First-principles data

| compound | space group | case | method | remark | result |
|---|---|---|---|---|---|
| BaYMn4P4 | P4/mmm | - | GGA-PBEsol | - | density of states within about 0.4 eV of the Fermi level 0.699 states/eV per atom; spin polarisation near the Fermi level -26.74 %; largest spin moment on one atom 1.408 μB |
| CuGe2MnY | I-4m2, tetragonal | neutral vacancy on the Mn sublattice (VMn), calculated in a cell of 25 atoms | r2SCAN+rVV10 | - | density of states within about 0.4 eV of the Fermi level 0.379 states/eV per atom; spin polarisation near the Fermi level -27.57 %; net spin moment of the cell 15.28 μB; largest spin moment on one atom 3.709 μB |
| Al3Co2Cu2 | Cm, monoclinic | neutral antisite Co on the Al sublattice (CoAl) (next to 2 Al, 5 Co and 3 Cu), calculated in a cell of 35 atoms | GGA-PBEsol | - | density of states within about 0.4 eV of the Fermi level 0.631 states/eV per atom; spin polarisation near the Fermi level -40.26 %; net spin moment of the cell 9.61 μB; largest spin moment on one atom 1.527 μB |
| CsCl-type cobalt monosilicide | Pm-3m, cubic | Sn substituting for Co (SnCo), substituted fraction x = 1/16 | GGA-PBEsol | doubtful: the cells may differ in a second way, such as a distortion that only some of them made, so their differences needn't come from the stated change | density of states within about 0.4 eV of the Fermi level 0.413 states/eV per atom; net spin moment of the cell 0.000 μB; largest spin moment on one atom 0.000 μB |
| AgGa2Sc4Zn | R-3m, rhombohedral | La substituting for Sc (LaSc) (8-fold site), substituted fraction x = 1/16 | HISS | - | density of states within about 0.4 eV of the Fermi level 0.474 states/eV per atom |
| ordered YCu2Ga0.5Al1.5 | P-4m2, tetragonal | Ge substituting for Ga (GeGa), substituted fraction x = 1/4 | r2SCAN+rVV10 | - | density of states within about 0.4 eV of the Fermi level 0.434 states/eV per atom |
| δ-Al3Ni2 | - | - | HISS | - | density of states within about 0.4 eV of the Fermi level 0.208 states/eV per atom |
| Al3PdTa2 | P63/mmc, hexagonal | neutral antisite Pd on the Al sublattice (PdAl), calculated in a cell of 36 atoms | GGA-PBEsol | - | density of states within about 0.4 eV of the Fermi level 0.513 states/eV per atom |
| Cu5Sc | P6/mmm, hexagonal | Pd substituting for Cu (PdCu) (6-fold site), 10% Pd doping | LDA (VWN) | - | density of states within about 0.4 eV of the Fermi level 0.539 states/eV per atom |
| Y4CNS2 | P-3m1 | neutral N vacancy, 32-atom cell | GGA-PBEsol | - | density of states within about 0.4 eV of the Fermi level 0.295 states/eV per atom |
| GaRh2V | I4/mmm, tetragonal | - | r²SCAN | - | density of states within about 0.4 eV of the Fermi level 0.617 states/eV per atom; spin polarisation near the Fermi level 46.47 %; largest spin moment on one atom 0.860 μB |
| CSiV3 | Cmcm, orthorhombic | N substituting for C (N(C)), substituted fraction x = 1/6 | HSE06 | - | density of states within about 0.4 eV of the Fermi level 0.413 states/eV per atom |
| HfN7NbZr5 | R3m, rhombohedral | neutral vacancy on the N sublattice (VN) (site 3 of 7), calculated in a cell of 42 atoms | GGA-PBEsol | - | density of states within about 0.4 eV of the Fermi level 0.329 states/eV per atom |
| MnTe4Ti | P-3m1, trigonal | - | r²SCAN | - | density of states within about 0.4 eV of the Fermi level 0.463 states/eV per atom; spin polarisation near the Fermi level 44.60 %; largest spin moment on one atom 3.628 μB |
| Ti2Co3Si | P63/mmc | Hf substituting for Ti, 1 in 12 | GGA-PBEsol | - | density of states within about 0.4 eV of the Fermi level 1.051 states/eV per atom |
| Ca3RhGa3Ge2 | P-62m | neutral Ge vacancy, 27-atom cell | TASK | - | density of states within about 0.4 eV of the Fermi level 0.409 states/eV per atom |
| ordered Hf3In0.5Al0.5 | P4/mmm, tetragonal | neutral antisite Al on the Hf sublattice (AlHf) (next to 4 Al and 8 Hf), calculated in a cell of 32 atoms | r2SCAN+SOC | - | density of states within about 0.4 eV of the Fermi level 0.829 states/eV per atom |
| ordered Hf0.5Zr0.5V2 | F-43m, cubic | Mn substituting for Hf (Mn(Hf)), substituted fraction x = 1/4 | GGA-PBEsol | - | density of states within about 0.4 eV of the Fermi level 1.646 states/eV per atom; spin polarisation near the Fermi level -0.29 %; largest spin moment on one atom 2.372 μB |
| C3Nb2TaTi | R3m, rhombohedral | - | MGGAC | - | density of states within about 0.4 eV of the Fermi level 0.396 states/eV per atom |
| PdCu4Ni2 | P-1 | - | r²SCAN | - | density of states within about 0.4 eV of the Fermi level 0.872 states/eV per atom |
| Ba2Bi | I4/mmm | Sn substituting for Bi, 25% Sn | GGA-PBEsol | - | density of states within about 0.4 eV of the Fermi level 0.569 states/eV per atom |
| niobium monoxide | Pm-3m, cubic | Cl substituting for O (ClO), substituted fraction x = 1/12 | GGA-PBEsol | - | density of states within about 0.4 eV of the Fermi level 0.460 states/eV per atom |
| Al5Co4Ti | P4/mmm, tetragonal | - | r²SCAN | - | density of states within about 0.4 eV of the Fermi level 0.474 states/eV per atom |
| AsBiCeLi3 | C2/m, monoclinic | - | PBEsol+SOC | - | density of states within about 0.4 eV of the Fermi level 1.294 states/eV per atom; largest spin moment on one atom 0.806 μB; largest orbital moment on one atom, in size 0.780 μB |